First-principles data

deprotonation of [Hf(C2O4)2(H2O)4] in water to give [Hf(C2O4)2(OH)(H2O)2]⁻, H2O and H⁺, ligand, in any protonation state: oxalate | ωB97M-V/SMD//B3LYP-D4 with 12 explicit outer waters (remark: this method missed its lab check; the method's mean absolute error on like measurements is 1.6 log units) | pK_a at 25 °C 5.4 | standard Gibbs free energy of reaction at 25 °C 30.8 kJ/mol